First-principles data

Task: estimate the r2SCAN+U result for MnB₂O₄ [Ama2].
Answer: volume per atom 8.4 Å^3/atom

Q: What does HSEsol give for stannite CdCu₂SiTe₄ [I-42m]?
A: The volume per atom is 27.2 Å^3/atom.

Task: estimate the r²SCAN result for Sn₂Ir₂Mg [P-3m1].
Answer: total magnetic moment per atom 0.00 μ_B/atom

Task: estimate the r²SCAN result for Al₅Sc₂Y₃B₂₀ [Cmmm].
Answer: total magnetic moment per atom 0.00 μ_B/atom

Q: What does r²SCAN give for W₅Ta₄Na₂H₁₁ [I4mm]?
A: The heat of formation is -0.06 eV/atom.

Q: What does HSE06 give for ε-silver vanadium oxide?
A: The calculated minimum direct energy gap is 2.58 eV.

Q: What does r²SCAN give for PaN (protactinium nitride) [Fm-3m]?
A: The total magnetic moment per atom is 0.00 μ_B/atom.

Q: What does r2SCAN+rVV10 give for ZnCu₂Te₃ [Imm2]?
A: The heat of formation is -0.17 eV/atom.

Q: What does r²SCAN give for SrHgC₂O₆ [P2₁/c]?
A: The heat of formation is -1.75 eV/atom.

Q: What does r²SCAN give for RuYB₂ [Pnma]?
A: The heat of formation is -0.65 eV/atom.

Task: estimate the r²SCAN result for TiMgCu₂O₄ [C2/m].
Answer: total magnetic moment per atom 0.00 μ_B/atom

Task: estimate the r2SCAN+rVV10 result for cubic CsSrCl3 [Pm-3m].
Answer: density ρ 3.05 g/cm3, decomposition energy ΔEd (compound minus competing phases) 36 meV atom⁻¹ and cohesive energy of the solid 4.01 eV/atom